{"formula": "ScZrRh2", "sg": "Fm-3m", "case": "Hf substituting for Zr, 1 in 8", "xc": "r²SCAN+D3(BJ)-ATM+SOC", "energy of substitution [eV]": -0.19}
{"formula": "EuFe4P12", "sg": "Im-3", "case": "Co substituting for Fe, 1 in 8", "xc": "MACE-MPA-0 (machine-learned potential)", "energy of substitution [eV]": -0.12}
{"formula": "chalcopyrite CuBS2", "case": "Co_Cu center, 1 in 8", "xc": "DFT (LDA)", "remark": "doubtful: it includes the strain energy of another functional's geometry", "energy of substitution [eV]": 0.97}
{"formula": "monoclinic NaSeAsS", "sg": "Cc, #9", "case": "Mg_Na center, 1 in 8", "xc": "SCAN", "remark": "doubtful: it includes the strain energy of another functional's geometry", "energy of substitution [eV]": -0.09}
{"formula": "cubic BN", "sg": "F-43m, #216", "case": "In_B center, 1 in 27", "xc": "MACE-MPA-0 (machine-learned potential)", "energy of substitution [eV]": 10.36}
{"formula": "rhombohedral La2Y2Zr3O12", "sg": "R-3, #148", "case": "Sc_La center, 1 in 4", "xc": "hybrid DFT (HSE06)", "energy of substitution [eV]": 0.31}
{"formula": "tetragonal GeSi4", "sg": "I41/amd, #141", "case": "Al_Ge center, 1 in 10", "xc": "hybrid DFT (HSE06)", "remark": "doubtful: it includes the strain energy of another functional's geometry", "energy of substitution [eV]": 1.18}
{"formula": "trigonal RuNiCu", "sg": "P3m1, #156", "case": "Ir_Ru center, 1 in 9", "xc": "SevenNet-l3i5 (machine-learned potential)", "energy of substitution [eV]": 0.22}
{"formula": "inverse spinel NiGa2O4", "sg": "Imma, #74", "case": "F_O center (next to 3 Ga and 1 Ni), 1 in 16", "xc": "r²SCAN+rVV10", "remark": "not the ground state", "energy of substitution [eV]": 1.40}
{"formula": "monoclinic HNiOCl", "sg": "Cm, #8", "case": "Pd_Ni center, 1 in 9", "xc": "hybrid DFT (HSE06)", "remark": "doubtful: it includes the strain energy of another functional's geometry", "energy of substitution [eV]": 2.56}
{"formula": "two-layer pseudowollastonite (CaSiO3)", "sg": "C2/c", "case": "Ba substituting for Ca (site 2 of 2), 1 in 6", "xc": "SevenNet-0+D3(BJ) (machine-learned potential)", "energy of substitution [eV]": 0.62}
{"formula": "tetragonal Nb2MoCu", "sg": "P4/mmm, #123", "case": "Hf_Mo center, 1 in 8", "xc": "r²SCAN+SOC", "remark": "doubtful: it includes the strain energy of another functional's geometry", "energy of substitution [eV]": 0.84}
{"formula": "tetragonal Ca2Mg3Y", "sg": "P4/mmm, #123", "case": "Cd_Mg center (14-fold site), 1 in 12", "xc": "GAM", "energy of substitution [eV]": -0.26}
{"formula": "C15 YbCo2", "case": "Ni_Co center, 1 in 16", "xc": "DFT (r2SCAN)", "remark": "doubtful: it includes the strain energy of another functional's geometry", "energy of substitution [eV]": -0.40}
{"formula": "trigonal Ba3Hf2ZrO9", "sg": "P-3m1, #164", "case": "Bi_Hf center, 1 in 6", "xc": "DFT (r2SCAN)", "energy of substitution [eV]": 9.16}
{"formula": "tetragonal SrHfO3", "case": "In_Hf center, 1 in 6", "xc": "DFT-PBEsol", "energy of substitution [eV]": 8.04}